Calculated properties

Crystal  Symmetry  Theory  Spin splitting of the valence band [meV]  Valence-band spin-splitting constant [eV Å]  CB spin splitting [meV]  Spin-splitting coefficient α$_{CB}$ [eV Å]
Ca5N2Se2  C2/m  r2SCAN with spin–orbit coupling  0.00  0.00  0.00  0.00